Simulation summary

## clean Cu(110), surface Cu atom (bonded to 7 Cu, and to C and Al of the adsorbate; 0.1 Å above the adsorbate-free surface's top heavy atom; one of 2 alike) beside the adsorbed product of the step AlMe3 → AlMe2* + Me*, adsorbed at an areal density of 0.93/nm²
r2SCAN on r2SCAN+rVV10 geometries results
remark: the product may have lower forms
Bader charge of Cu (ground state): 0.06 e
Bader charge of Cu (with the core hole, counting its charge): 0.57 e
range of the initial-state Cu 2p3/2 shifts over the like atoms (highest less lowest): 0.29 eV